First-principles data

formula & system & functional & remark & result \\
\hline
amorphous InGaZnO4 of low density (5.53 g/cm³) & Ga atom (neighbours O at 1.84, 1.86 and 1.91 Å; nearest metal Zn at 2.70 Å; 1.58 Å from the defect) with the most spin in its sphere at an O vacancy (charge +1; the missing O was bonded to 2 Ga and 3 Zn; nearest metals Ga at 1.6 Å, Zn at 2.3 Å, Zn at 2.4 Å, Ga at 2.4 Å and Zn at 2.4 Å) & HSE06 on r²SCAN geometries & a learned potential made the glass; this form is never the stable one in HSE06 & net s spin on the atom (in its PAW sphere) 0.087 electrons; net p spin on the atom (in its PAW sphere) 0.083 electrons; net d spin on the atom (in its PAW sphere) 0.017 electrons \\
gaseous (dimethylamino)trimethylsilane (SiMe3(NMe2)) & C atom (bonded to 3 H and N; one of 2 alike), molecule in isolation & PBEsol ΔSCF on r²SCAN+rVV10 geometries & - & core-level C 1s binding energy (from the vacuum level, calibrated to one measured line) 291.14 eV; core-level C 1s binding-energy shift (relative to C bonded to 4 H in gaseous CH4) 0.30 eV \\